Computed values

r²SCAN gives Na9Sn4 (P6_3/mmc) a number of electrons in occupied 5s states per Sn atom of 1.6, a Sn 5s-band center vs. E_F (occupied states) of -6.95 eV, a number of electrons in occupied 5p states per Sn atom of 3.5 and a Sn 5p-band center vs. E_F (occupied states) of -1.59 eV. r²SCAN gives Sr2RhAuC (P4/mmm) a number of electrons in occupied 4d states per Rh atom of 8.3, a Rh 4d-band center vs. E_F (occupied states) of -2.44 eV, a number of electrons in occupied 5d states per Au atom of 9.9, an Au 5d-band center vs. E_F (occupied states) of -4.29 eV, a number of electrons in occupied 2p states per C atom of 3.5 and a C 2p-band center vs. E_F (occupied states) of -2.72 eV. r²SCAN predicts that CsHf2(AsO4)3 (R-3c) has a number of electrons in occupied 4p states per As atom of 1.1, an occupied As 4p band center relative to the valence band maximum of -4.48 eV, a number of electrons in occupied 2p states per O atom of 5.0 and an occupied O 2p band center relative to the valence band maximum of -2.00 eV. r²SCAN predicts that Ba2Pd6GeBi (C2/m) has a number of electrons in occupied 5p states per Ba atom of 6.0, a Ba 5p-band center vs. E_F (occupied states) of -13.61 eV, a number of electrons in occupied 4d states per Pd atom of 9.5, a Pd 4d-band center vs. E_F (occupied states) of -2.74 eV, a number of electrons in occupied 4s states per Ge atom of 1.4 and a Ge 4s-band center vs. E_F (occupied states) of -9.32 eV. r2SCAN+rVV10 gives C10H12N2O2S (P-1) a number of electrons in occupied 2p states per N atom of 3.7, an occupied N 2p band center relative to the valence band maximum of -6.18 eV, a number of electrons in occupied 3p states per S atom of 4.4 and an occupied S 3p band center relative to the valence band maximum of -1.14 eV. r²SCAN predicts that EuAlSn (P6_3/mmc) has a number of electrons in occupied 5s states per Sn atom of 1.2, a Sn 5s-band center vs. E_F (occupied states) of -7.97 eV, a number of electrons in occupied 5p states per Sn atom of 2.9 and a Sn 5p-band center vs. E_F (occupied states) of -2.65 eV. r2SCAN+U predicts that Na5CeO4 (C2/m) has a number of electrons in occupied 5d states per Ce atom of 1.6, a Ce 5d-band center vs. E_F (occupied states) of -4.15 eV, a number of electrons in occupied 4f states per Ce atom of 0.9, a Ce 4f-band center vs. E_F (occupied states) of -2.85 eV, a number of electrons in occupied 2p states per O atom of 5.0 and an O 2p-band center vs. E_F (occupied states) of -3.32 eV. r2SCAN+rVV10 gives KVS2 (C2/c) a number of electrons in occupied 3p states per K atom of 6.0, an occupied K 3p band center relative to the valence band maximum of -14.63 eV, a number of electrons in occupied 3d states per V atom of 3.8, an occupied V 3d band center relative to the valence band maximum of -2.32 eV, a number of electrons in occupied 3p states per S atom of 4.8 and an occupied S 3p band center relative to the valence band maximum of -3.57 eV.